a free-standing (100) film of 8 cation layers cut from tetragonal (P42/nmc) Hf0.5Zr0.5O2, indexed on a 3.6 × 3.6 × 5.2 Å cell, Hf and Zr in alternate planes, at +1.5% biaxial strain, bare / r2SCAN+rVV10 (remark: not checked against measurements; the film left that phase as it relaxed, and what it became depends on the search) / mean metal–ligand bond distance ⟨d⟩ in metal layer 1 numbered from the surface and averaged over the two faces: 2.112 angstrom / mean metal–ligand bond distance ⟨d⟩ in metal layer 2 numbered from the surface and averaged over the two faces: 2.136 angstrom / mean metal–ligand bond distance ⟨d⟩ in metal layer 3 numbered from the surface and averaged over the two faces: 2.114 angstrom / mean metal–ligand bond distance ⟨d⟩ in metal layer 4 numbered from the surface and averaged over the two faces: 2.123 angstrom
unsupported 6-cation-layer (010) slab cleaved from ferroelectric o-ZrO2 (Pca21), polar axis along c, 2 H2O adsorbed on each surface per 27 Å² cell / r2SCAN+rVV10 (remark: not checked against measurements) / mean metal–ligand bond distance ⟨d⟩ in metal layer 1 numbered from the surface and averaged over the two faces: 2.139 angstrom / mean metal–ligand bond distance ⟨d⟩ in metal layer 2 numbered from the surface and averaged over the two faces: 2.150 angstrom / mean metal–ligand bond distance ⟨d⟩ in metal layer 3 numbered from the surface and averaged over the two faces: 2.150 angstrom
free-standing (010) slab of monoclinic (P21/c) HfO2 with 12 cation layers, without adsorbed species / r2SCAN+rVV10 (remark: not checked against measurements) / mean metal–ligand bond distance ⟨d⟩ in metal layer 1 numbered from the surface and averaged over the two faces: 2.078 angstrom / mean metal–ligand bond distance ⟨d⟩ in metal layer 2 numbered from the surface and averaged over the two faces: 2.128 angstrom / mean metal–ligand bond distance ⟨d⟩ in metal layer 3 numbered from the surface and averaged over the two faces: 2.122 angstrom / mean metal–ligand bond distance ⟨d⟩ in metal layer 4 numbered from the surface and averaged over the two faces: 2.124 angstrom / mean metal–ligand bond distance ⟨d⟩ in metal layer 5 numbered from the surface and averaged over the two faces: 2.124 angstrom / mean metal–ligand bond distance ⟨d⟩ in metal layer 6 numbered from the surface and averaged over the two faces: 2.125 angstrom